ordered AlAs0.25Sb0.75 (P3m1, No. 156) was studied in PBEsol, where its elastic constant C33 equals 117.9 GPa, its elastic constant C44 equals 23.88 GPa, its Poisson's ratio (Hill average) equals 0.277, its Vickers hardness (empirical estimate) equals 4.493 GPa, its longitudinal speed of sound in a polycrystal equals 4.832 km/s and its transverse speed of sound in a polycrystal equals 2.683 km/s.
The (110) surface of TaCo2Ga (Fm-3m) (6.2 Å film) was studied in HSE06, where its calculated band gap equals 0.0 eV.
Within LDA, a film with its surfaces parallel to the (001) planes of ZrTiSn (film thickness ~8 Å, plane indexed on the ordered lattice, Ga replacing the outermost Sn atoms) (remark: doubtful) is found to have a work function of 3.8 eV.
Sn replacing Cu (Sn_Cu) in Cu2SiS3 (Cmc2_1, No. 36) (1-in-12 replacement) was studied in r²SCAN, where its net spin moment of the cell equals 1 μB and its largest spin moment on one atom equals 0.208 μB.
Zn replacing Sn (Zn_Sn) (next to 2 Bi, 6 Sc and 4 Sn) in Sc2Sn3Bi (I4_1/amd, No. 141) (1-in-12 replacement) was studied in r²SCAN, where its density of states within about 0.4 eV of the Fermi level equals 0.441 states/eV per atom.
Within HSE06@PBE, cotunnite-type CaH2 (Pnma) is found to have a calculated widest gap near the Fermi level of 4.134 eV and a calculated gap between filled and empty levels of 4.134 eV.
Within HSE06, Ag4Cu (C2/m, No. 12) (remark: doubtful: it includes the strain energy of another functional's geometry) is found to have a formation energy of 0.0 eV per atom.
Within r²SCAN, HfCoAs (Pnma, No. 62) is found to have a density of states within about 0.4 eV of the Fermi level of 0.393 states/eV per atom.